Calculated properties

a free-standing (-111) film of 5 cation layers cut from monoclinic (P21/c) Hf0.5Zr0.5O2, Hf and Zr in alternate planes, with 1 × (O replaced by 2 Cl) on each face per 44 Å² cell / one-shot HSE06 on r2SCAN+rVV10 orbitals and geometries (remark: not checked against measurements; the k-mesh can miss a band edge) / EA (bulk band edge, higher-vacuum-level surface): 3.35 eV / electron affinity χ of the lower-E_vac face, referenced to the bulk conduction band minimum: 3.33 eV
m-HfO2 (-101) slab in vacuum (P21/c, 5 cation layers), bare / HSE06 on r2SCAN+rVV10 geometries (remark: not checked against measurements; the k-mesh can miss a band edge) / electron affinity from the bulk CBM, averaged over both surfaces: 2.18 eV
freestanding (011)-oriented antipolar Pbca ZrO2 thin film with a thickness of 12 cation layers, indexed on a 10.1 × 5.3 × 5.1 Å cell, bare / one-shot HSE06 on r2SCAN+rVV10 orbitals and geometries (remark: not checked against measurements; the k-mesh can miss a band edge) / electron affinity from the bulk CBM, averaged over both surfaces: 2.02 eV